compound; space group; system; theory; remark; result
the reaction H2* → 2 H* on Si-terminated Mo3Si(110) precovered with 8.9 Cl per nm²; -; 1.35 nm² cell; r2SCAN+rVV10//rev-vdW-DF2; "the same calculation in rev-vdW-DF2 missed its lab check on clean surfaces' barriers; the saddle has no imaginary mode on a rigid slab; the saddle is mainly another motion than the bond's breaking"; "activation barrier from the adsorbed reactant 0.45 eV; reverse activation barrier from the separately adsorbed products 1.17 eV; energy of the transition state relative to the gas-phase reactant 0.41 eV"
Ge(111)–H (one H per surface Ge) after uptake of 14.4 O per nm²; -; removal of one surface atom as GeO(g), 1.25 nm² cell; rev-vdW-DF2//r2SCAN+rVV10; "not checked against measurements; a rebuilt layer, which a real surface needn't reach; an upper bound"; removal energy (at the easiest site found, with any ligands taken from the surface) 2.44 eV
Hf (hafnium); P63/mmc; K substitutional; optB86b-vdW on r2SCAN geometries; not checked against measurements; solution energy (against bulk K) 3.53 eV
Pd2Si; P-62m; La migration by the vacancy mechanism, on Pd's site, paired with a vacancy of Pd; PBEsol on r2SCAN geometries; "not checked against measurements; the host rearranges differently round the pair and the lone vacancy"; solute-vacancy binding energy (positive if they attract) 0.68 eV
Hf0.5Zr0.5O2, tetragonal, S.G. P42/nmc, 12.5% of cation sites occupied by Ce; -; clamped to the polar phase's (001) plane at 0% biaxial strain, in its own lowest orientation, one quasi-random Hf14Zr14Ce4O64 cell; DFT-LDA; the same calculation in r2SCAN+rVV10 missed its lab check; energy relative to the polar Pca21 film 21.0 meV per formula unit
amorphous indium gallium oxide with an atomic In:Ga ratio of 1:2; -; "O atom (bonded to 3 Ga; 2.90 Å from the defect) at an O vacancy holding two H (charge +2; as one H on metal and a hydroxyl; the missing O was bonded to 3 Ga; nearest metals Ga at 2.0 Å, Ga at 2.1 Å, Ga at 2.3 Å, Ga at 2.8 Å and Ga at 3.1 Å)"; r2SCAN meta-GGA; "such values missed their lab check; a learned potential made the glass"; "quadrupole coupling C_Q of ¹⁷O 4.26 MHz; field-gradient asymmetry η 0.43"
NbSi2 (niobium disilicide); P6222; H at a vacancy trap on the Si sublattice, H next to 1 Si and 1 Nb; r2SCAN meta-GGA; -; "vibrational energy ħω of H in the fixed host (lowest of three modes) 79 meV; vibrational energy ħω of H in the fixed host (middle of three modes) 140 meV; vibrational energy ħω of H in the fixed host (highest of three modes) 152 meV"
F-43m AlAs host with tellurium incorporated at 1.56% of the arsenic lattice positions (3.4×10²⁰ cm⁻³); -; periodic array of neutral dopants, at the undoped r2SCAN lattice, no spin-orbit coupling; TASK on r2SCAN geometries; not checked against measurements; Fermi level above the conduction band edge 0.223 eV
aqueous-phase H2O2/HCl oxidation of the Si–Si bond in a SiH(OH)2-SiH3 cluster representing silicon; -; 3 further explicit waters, etchant at 1 mol/L, its parts already together, multistep oxidation; ωB97M-V/SMD//B3LYP-D4; this method missed its lab check; "gas-phase electronic part of the Gibbs energy barrier at 25 °C 42.0 kJ/mol; continuum solvation part of the Gibbs energy barrier at 25 °C -4.0 kJ/mol; zero-point part of the Gibbs energy barrier at 25 °C 1.9 kJ/mol; thermal enthalpy part of the Gibbs energy barrier at 25 °C -1.6 kJ/mol; entropic (-TΔS) part of the Gibbs energy barrier at 25 °C 55.1 kJ/mol"
bixbyite In2O3; Ia-3; Ga on In's site next to Mo on In's site, charge +1, spin 1, on the In site with 6 O at a mean 2.18 Å and the In site with 6 O at a mean 2.19 Å, about C1 symmetry, nucleus: In with 6 O at 2.11 to 2.28 Å, 3.38 Å from the atom with the most spin; PBEsol on HSE06 geometries; "not a gapped ground state in this method; the isotropic part lacks core polarization"; "isotropic ¹¹⁵In hyperfine coupling a 62.6 MHz; axial ¹¹⁵In hyperfine coupling b (A∥ = a + 2b) 0.97 MHz"
β-Si3N4; P63/m; Si on N's site next to Ti on Si's site, charge +2, spin 3/2, on the N site with 3 Si at a mean 1.74 Å, about Cs symmetry, nucleus: Si with 3 N at 1.73 to 1.76 Å, 2.56 Å from the atom with the most spin, mean of 2 alike; r2SCAN on HSE06 geometries; the ground state is unsure; net spin on the atom (in its Voronoi cell) 0.168 electrons
reaction Ru(chd)(CO)3* → Ru(cyclo[CH2CHCHCHCHCH])(CO)3* + H* on Al-terminated RuAl(100) precovered with 14.9 Al per nm²; -; 1.61 nm² cell, chd: 1,3-cyclohexadiene; rev-vdW-DF2; "this method missed its lab check on clean surfaces' barriers; the layer is metastable"; energy of the transition state relative to the gas-phase reactant 0.62 eV
monoclinic hafnia; P21/c; defect pair of the Hf vacancy and H at an interstitial site, net spin 0 μB at charge -1 and 1 μB at charge -2, in a metastable form at charge -2; HSE06 hybrid DFT; one charge is never the lowest (negative U); "transition level above valence band (-1/-2) 2.10 eV; transition level below conduction band (-1/-2) 3.62 eV"
the intermediate in the aqueous oxidation of the Ge-Si bond of Ge(SiH3)2(OH)-SiH3 (a cluster model of SiGe) by ClO⁻; -; "3 further explicit waters, etchant at 1 mol/L, multistep oxidation; at this point: with the bond whole"; ωB97M-V/SMD//B3LYP-D4; -; "Ge-Si Wiberg bond order (bond to the leaving group) 0.85; intrinsic atomic orbital charge on the central Ge 0.26 e; intrinsic atomic orbital charge on the leaving Si 0.57 e"
In replacing As near the interface of HfO2 on In-terminated InAs(001); -; 5.0 Å into the InAs from interface 2, the lower cation-terminated (001) face of InAs against HfO2, at a site bonded to 4 In; HSE06 hybrid DFT; "one site in one model; one charge is only metastable; includes a wider rearrangement of the stack; its depth differs with its charge; this method missed its lab check; includes rebonding"; mass-weighted displacement ΔQ between the charge states (+4/+1) 25.7 amu^½ Å
Mo_5 on bare La2O3(0001) (hexagonal phase); -; unreacted with the surface; r2SCAN+rVV10; this method missed its lab check; energy of the heaped or upright form less the flat-lying form -0.28 eV
the gas-phase reaction MoH2Cp2 + Si(OCH3)(OSiH3)3 → MoH2(CH3O)Cp + Si(OSiH3)3(cyclo[CHCHCHCHCH]); -; "second reactant: a molecular model of a methoxy group; surface modeled: silica"; PW6B95-D3(BJ)//ωB97X-D3(BJ); not checked against measurements; reaction enthalpy at 298 K 232.6 kJ/mol
substitutional Zr at the Mo site 1.2 Å below the Si-terminated (10-11) surface of hexagonal MoSi2; -; -; rev-vdW-DF2; -; "height of Zr above the clean surface's top atoms -0.86 Å; displacement of Zr from the lattice site 0.35 Å; distance from Zr to the nearest Si 2.64 Å; distance from Zr to the nearest Mo 3.26 Å; Bader charge of Zr 1.28 e; largest displacement of a host atom 0.26 Å"
NiSi (nickel monosilicide); Pnma; vacancy-mediated La diffusion, on Si's site, paired with a vacancy of Si, axes b < a < c; PBEsol on r2SCAN geometries; "the same calculation in r2SCAN missed its lab check; may not be converged with the cell's size; an upper bound"; activation energy of diffusion at a fixed vacancy concentration -0.42 eV
As solute at the Σ3 (111)[1-10] STGB in fcc Cu; -; one solute atom per 0.66 nm²; r2SCAN meta-GGA; this method missed its lab check; segregation energy from a substitutional site in bulk Cu (negative if bound) (most stable site) -0.02 eV
interstitial nitrogen impurity just beneath the (100) face of rhodium; -; the most weakly bound atom of an adsorbed layer of 10.4 N atoms/nm² (6 per cell), with the others left on the surface, most stable site up to 2.15 Å deep; rev-vdW-DF2; "a whole plane shifted sideways, so it may depend on the slab's size; metastable, as a structure with one of the layer's atoms under the surface lies lower"; "largest displacement of a host atom (in the cell, from all its N atoms together) 0.97 Å; strain energy of the host lattice (in the cell, from all its N atoms together) 4.45 eV"
hydrogen interstitial (H_i) in a-In-Hf-Zn-O with In:Hf:Zn = 3:1:2; -; -; HSE06 (relaxed in HSE06); "a learned potential made the glass; not checked against measurements; leaves out levels buried in the valence band; some of its traps are shallow in r2SCAN, and may ionise in a larger cell"; standard deviation over sites of the filled Kohn-Sham defect level (charge -1, as a hydroxyl beside two trapped electrons) 0.33 eV
HfN (hafnium nitride); Fm-3m; Rh_i diffusion; RPBE on r2SCAN geometries; not checked against measurements; "migration barrier (in all three dimensions) 0.93 eV; solution energy at the highest saddle (against bulk Rh) 8.67 eV; energy of the true interstitial above the lowest form, where it takes a host atom's site 0.65 eV; migration barrier as a true interstitial, never resting on a host atom's site 0.28 eV"
gaseous Ta(GeH3)Cl4; -; name: tetrachloro(germyl)tantalum; G0W0@ωB97X-D3(BJ)//ωB97X-D3(BJ); not checked against measurements; "binding energy of occupied level 7 (counted from the highest, with levels of like energy grouped) 12.4 eV; binding energy of occupied level 8 (counted from the highest, with levels of like energy grouped) 13.0 eV; binding energy of occupied level 9 (counted from the highest, with levels of like energy grouped) 13.1 eV; binding energy of occupied level 10 (counted from the highest, with levels of like energy grouped) 13.6 eV; binding energy of occupied level 11 (counted from the highest, with levels of like energy grouped) 13.8 eV; binding energy of occupied level 12 (counted from the highest, with levels of like energy grouped) 13.9 eV"
B4 zinc oxide; -; defect pair of Zn-site Ag and Zn-site Na, charge -1, spin 1/2, about Cs symmetry, nucleus: O with 4 Zn at 1.96 to 1.98 Å, 4.9 Å from the atom with the most spin, mean of 2 alike; HSE06 hybrid DFT; sensitive to the k-mesh; "isotropic ¹⁷O hyperfine coupling a -2.09 MHz; axial ¹⁷O hyperfine coupling b (A∥ = a + 2b) -1.46 MHz; quadrupole coupling eQVzz/h of ¹⁷O 0.44 MHz; field-gradient asymmetry η 0.47; net spin on the atom (in its Voronoi cell) 0.007 electrons; net p spin on the atom (in its PAW sphere) 0.007 electrons"
borosilicate glass with four B to 15 Si (modelled as Si30B8O72); -; one N2 molecule, at one cell's bottleneck, in a ring of 8 Si, 2 B and 10 O atoms, centred 1.86 Å from the nearest atom of the undisturbed glass, closest contact N to O 2.54 Å; r2SCAN+rVV10; "not checked against measurements; the glass is a bond-switching model"; "barrier to permeation (highest point of the easiest path through the glass, relative to the free gas) 1.06 eV; barrier to diffusion (highest point of the easiest path through the glass, relative to the lowest site) 1.38 eV; zero-point correction to the barrier to permeation 0.05 eV"
gas-phase dissociation SbMe2(NEt2) → SbMe2 + NEt2; -; -; B2GP-PLYP-D3(BJ)//ωB97X-D3(BJ); not checked against measurements; bond dissociation energy at 0 K 2.22 eV
reactant adduct in the vapor-phase ligand-exchange step MoH2Cl3 + AlH3 → MoH3Cl2 + AlH2Cl; -; doublet; ωB97X-D3(BJ); -; "Al-Cl distance (bond that the reaction forms) 3.28 Å; Al-Cl Mayer bond order (bond that the reaction forms) 0.02"
low-cristobalite SiO2 (101) facet terminated by single silanols at 4.9/nm²; -; "O atom (in C8H19HfN2O2; bonded to C and Hf; one of 2 alike) of the adsorbed product of the step O-Hf(NEtMe)3* + AcOH → O-Hf(NEtMe)2(OAc)* + HNEtMe (earlier: Hf(NEtMe)4 binds at O-H and loses NEtMe as HNEtMe), coverage 0.61 per nm²"; HSE06 ΔSCF on r2SCAN+rVV10 geometries; "its lab check passed, but had no case like this; the product may have lower forms"; "core-level O 1s binding energy (from the vacuum level of the adsorbate-free surface, calibrated to one measured line) 537.68 eV; core-level O 1s binding-energy shift (relative to the substrate's own line) -0.27 eV"
clean GaN(10-10) surface; -; ordered monolayer of the sulfonic acid C8H18O3S (R-SO3H → RSO3* + H*, R = octyl, H* on a surface anion), 4.06 molecules per nm², 2 per cell; optB88-vdW on rev-vdW-DF2 geometries; "this kind of calculation missed its lab check; such changes were mostly too negative"; change in work function on coating (the step in the vacuum level, with no band bending) -0.46 eV
ZrC; Fm-3m; F trapped at a vacancy of Zr, F next to 5 Zr and 2 C, host C displaced off the lattice sites; r2SCAN meta-GGA; -; "shortest F-Zr distance 2.34 Å; shortest F-C distance 2.86 Å; distance of F from the nearest ideal C site (a vacated one) 0.14 Å; distance of F from the nearest vacated Zr site 2.5 Å"
Al3GaP4; P-43m; As at an interstitial site, an ordered alloy; r2SCAN meta-GGA; the guest may have taken a host atom's site; distance from the As atom to its nearest neighbour, P (charge +4) 2.37 Å